Calculated properties

[r2SCAN] Ba1 Mg2 O14 Si4 Sr3 (Cm) (remark: doubtful): hole mass (harmonic mean over directions) = 3.346 m_e
[PBEsol] Na4SeS3 (P3m1) (remark: doubtful): hole mass (harmonic mean over directions) = 0.769 m_e
[optB88-vdW] PdN2O6 (P21/c), sheet, 2 layers: hole mass (harmonic mean over directions) = 3.142 m_e
[rev-vdW-DF2] Ge1 S1 Se5 Sn2 (Cm) (remark: doubtful: the gap is so narrow that the bands may be inverted): hole mass (harmonic mean over directions) = 0.864 m_e
[r2SCAN+D3(BJ)] H4 I8 La3 Sc1 (Imm2): hole mass (harmonic mean over directions) = 1.965 m_e, energy of mixing from LaHI2 and ScHI2 in the P63/mmc structure = 25.77 meV/atom
[PBEsol] O5 Rb1 Sr2 Ta1 (Immm) (remark: doubtful): hole mass (harmonic mean over directions) = 2.567 m_e
[r2SCAN] Cd2HgSSe2 (Cmc21): hole mass (harmonic mean over directions) = 0.234 m_e
[vdW-DF-C09] Ge2 Mg3 O12 Si2 Zn1 (P1): hole mass (harmonic mean over directions) = 2.371 m_e